Calculated properties

compound & symmetry & case & theory & remark & result \\
\hline
monoclinic hafnium dioxide & #14 & Tiᵢ, charge +3, spin 1/2, about C1 symmetry, nucleus: O with 1 Ti at 2.15 Å and 4 Hf at 2.20 to 2.44 Å, 2.15 Å from the atom with the most spin & r²SCAN on HSE06 geometries & in a test radical the isotropic part was over 25% off the all-electron value & isotropic ¹⁷O hyperfine coupling a -4.60 MHz; axial ¹⁷O hyperfine coupling b (A∥ = a + 2b) -4.07 MHz \\
bixbyite indium sesquioxide & #206 & N_O-Ge_In complex, charge +1, spin 1/2, on the In site with 6 O at a mean 2.18 Å, about C1 symmetry, nucleus: O with 1 Ge at 1.98 Å and 3 In at 2.26 to 2.29 Å, 2.64 Å from the atom with the most spin & DD-PBE0 on HSE06 geometries & this charge is never the stable one & isotropic ¹⁷O hyperfine coupling a -18.4 MHz; axial ¹⁷O hyperfine coupling b (A∥ = a + 2b) -12.3 MHz; quadrupole coupling eQVzz/h of ¹⁷O 3.45 MHz; net spin on the atom (in its Voronoi cell) 0.069 electrons \\
Si2N2O & Cmc21 & F on O's site next to a vacancy of N, charge -1, spin 1/2, about C1 symmetry, nucleus: O with 2 Si at 1.63 to 1.64 Å, 4.39 Å from the atom with the most spin & DD-PBE0 on HSE06 geometries & - & isotropic ¹⁷O hyperfine coupling a -20.1 MHz; axial ¹⁷O hyperfine coupling b (A∥ = a + 2b) -1.16 MHz; quadrupole coupling eQVzz/h of ¹⁷O -5.71 MHz; net spin on the atom (in its Voronoi cell) 0.009 electrons \\
hafnon (hafnium orthosilicate) & - & Hᵢ-V_Hf complex, charge 0, spin 1/2, about C1 symmetry, nucleus: O with 1 Si at 1.61 Å and 2 Hf at 2.13 to 2.27 Å, 2.73 Å from the atom with the most spin & HSE06 & this charge is never the stable one & isotropic ¹⁷O hyperfine coupling a -1.75 MHz; axial ¹⁷O hyperfine coupling b (A∥ = a + 2b) -4.98 MHz; net spin on the atom (in its Voronoi cell) 0.025 electrons; net p spin on the atom (in its PAW sphere) 0.023 electrons \\
wurtzite zinc(II) oxide & - & N_O, charge 0, spin 1/2, about Cs symmetry, nucleus: O with 4 Zn at 1.96 to 1.98 Å, 3.27 Å from the atom with the most spin, mean of 2 alike & HSE06 & its structure isn't quite that of the measured centre & isotropic ¹⁷O hyperfine coupling a 1.14 MHz; axial ¹⁷O hyperfine coupling b (A∥ = a + 2b) -1.16 MHz; quadrupole coupling eQVzz/h of ¹⁷O -0.27 MHz; field-gradient asymmetry η 0.79; net spin on the atom (in its Voronoi cell) 0.004 electrons; net p spin on the atom (in its PAW sphere) 0.004 electrons \\
corundum (aluminium oxide) & - & Oᵢ-C_Al complex, charge +2, spin 1/2, about C1 symmetry, nucleus: O with 4 Al at 1.84 to 2.10 Å, 2.27 Å from the atom with the most spin & HSE06 & - & isotropic ¹⁷O hyperfine coupling a -25.9 MHz; axial ¹⁷O hyperfine coupling b (A∥ = a + 2b) -15.5 MHz; quadrupole coupling eQVzz/h of ¹⁷O 2.62 MHz; field-gradient asymmetry η 0.43; net spin on the atom (in its Voronoi cell) 0.086 electrons; net s spin on the atom (in its PAW sphere) 0.004 electrons \\
alpha-quartz silicon dioxide & - & V_Si, charge -3, spin 1/2, about C1 symmetry, nucleus: O with 1 Si at 1.57 Å, 2.35 Å from the atom with the most spin & r²SCAN on HSE06 geometries & HSE06, which gave the structure, may spread the hole too far; in a test radical the isotropic part was over 25% off the all-electron value & isotropic ¹⁷O hyperfine coupling a -129 MHz; axial ¹⁷O hyperfine coupling b (A∥ = a + 2b) -46.6 MHz \\
4H-SiC & P63mc & P on Si's site next to interstitial O, 4H polytype, charge 0, spin 1/2, on the hexagonal site of Si, about Cs symmetry, nucleus: O with 1 C at 1.41 Å and 1 P at 1.59 Å, part of the defect, 1.59 Å from the atom with the most spin & DD-PBE0 on HSE06 geometries & this charge is never the stable one & isotropic ¹⁷O hyperfine coupling a -66.5 MHz; axial ¹⁷O hyperfine coupling b (A∥ = a + 2b) -1.41 MHz; quadrupole coupling eQVzz/h of ¹⁷O -9.64 MHz; net spin on the atom (in its Voronoi cell) 0.017 electrons \\